DFT results

Tl2Te5 [C2/c] by rVV10 → density 6.766 g/cm³, mean distance to the nearest neighbour 3.007 Å, lattice constant a 16.73 Å, lattice constant b 4.585 Å, lattice constant c 40.20 Å, β of the conventional cell 91.21 °
orthorhombic GaAlSc₃N₅ [Imm2] by HSE06 → density 4.793 g/cm³, mean distance to the nearest neighbour 2.139 Å, lattice constant a 3.078 Å, lattice constant b 4.420 Å, lattice constant c 15.36 Å, mean distance from the Al site to its 6 nearest neighbours 2.142 Å
Cs2InCrI6 [Fm-3m] by HSE06 (remark: not the ground state) → density 4.489 g/cm³, mean distance to the nearest neighbour 3.119 Å, lattice constant a 12.09 Å, mean distance from the I site to its first shell of neighbours 2.764 Å
orthorhombic Ga₅N₂P₂As [C222₁] by r²SCAN → density 5.123 g/cm³, mean distance to the nearest neighbour 2.186 Å, lattice constant a 5.165 Å, lattice constant b 24.95 Å, lattice constant c 5.166 Å
tetragonal Sn₄MnNi₃La₂ [P4̄m2] by r²SCAN (remark: not the ground state) → density 7.744 g/cm³, mean distance to the nearest neighbour 2.742 Å, lattice constant a 4.455 Å, lattice constant c 10.63 Å, mean distance from the Sn site to its first shell of neighbours 2.615 Å
monoclinic Nb₇Ta₂ [C2/m], at 4 GPa by r²SCAN → density 10.58 g/cm³, mean distance to the nearest neighbour 2.810 Å, shortest distance from Nb to its first shell of neighbours 2.796 Å, longest distance from Nb to its first shell of neighbours 3.333 Å, change in volume -2.107 %
WTi4C5 [R3m] by r²SCAN → density 6.278 g/cm³, mean distance to the nearest neighbour 2.041 Å, lattice constant a 3.527 Å, lattice constant c 32.07 Å, mean distance from the Ti site to its 4 nearest neighbours 2.081 Å
Hf2W2C3 [C2/m] by r²SCAN → density 14.27 g/cm³, mean distance to the nearest neighbour 2.141 Å, lattice constant a 10.71 Å, lattice constant b 3.166 Å, lattice constant c 5.420 Å, β of the conventional cell 105.6 °
trigonal WCuS₂Se₂ [P3̄m1] by r2SCAN+rVV10 → density 7.038 g/cm³, mean distance to the nearest neighbour 2.436 Å, lattice constant a 3.352 Å, lattice constant c 11.38 Å, mean distance from the Cu site to its 6 nearest neighbours 2.320 Å
Mn4GaSn3 [R3] by r²SCAN → density 7.414 g/cm³, mean distance to the nearest neighbour 2.680 Å, lattice constant a 7.439 Å, lattice constant c 9.052 Å, mean distance from the Sn site to its 13 nearest neighbours 3.023 Å
tetragonal NiMgO₂ [P4/mmm] by r²SCAN → density 5.200 g/cm³, mean distance to the nearest neighbour 2.091 Å, lattice constant a 2.963 Å, lattice constant c 4.182 Å, mean distance from the Ni site to its 4 nearest neighbours 2.093 Å
B2 GaCo, +2.4% [001] uniaxial strain by r²SCAN → density 9.247 g/cm³, mean distance to the nearest neighbour 2.467 Å, shortest distance from Co to its first shell of neighbours 2.467 Å, longest distance from Co to its first shell of neighbours 2.467 Å, mean transverse strain -0.969 %
tetragonal In₂Pd₅Mg [I4/mmm] by r²SCAN → density 9.973 g/cm³, mean distance to the nearest neighbour 2.743 Å, lattice constant a 4.677 Å, lattice constant c 11.96 Å, mean distance from the In site to its 12 nearest neighbours 2.903 Å
trigonal AlMoTiC [P3̄m1] by r²SCAN → density 5.622 g/cm³, mean distance to the nearest neighbour 2.274 Å, lattice constant a 3.036 Å, lattice constant c 13.53 Å, mean distance from the Mo site to its 3 nearest neighbours 2.118 Å
rhombohedral Pb₄S₂SeTe [R3m], R3m site ordering, fraction of unlike pairs = 10% by r²SCAN → density 7.798 g/cm³, mean distance to the nearest neighbour 3.063 Å, lattice constant a 4.360 Å, lattice constant c 85.34 Å
rhombohedral AgCSe₃ [R3̄c] by r²SCAN → density 5.307 g/cm³, mean distance to the nearest neighbour 2.027 Å, lattice constant a 6.176 Å, lattice constant c 20.27 Å, mean distance from the Se site to its first shell of neighbours 1.846 Å